{"formula": "Ge3Sb6Se2STe9", "case": "two-dimensional crystal", "xc": "DFT-PBE", "remark": "doubtful: it includes the strain energy of another functional's geometry", "E_mix (reference: GeSb2SeTe3 and GeSb2STe3 sheets of the same type) [meV atom⁻¹]": 1.752}
{"formula": "La3YTa2Nb2O16", "sg": "C2, no. 5", "xc": "DFT (r2SCAN)", "remark": "doubtful", "reciprocal of the direction-averaged inverse hole effective mass [m_e]": 2.001}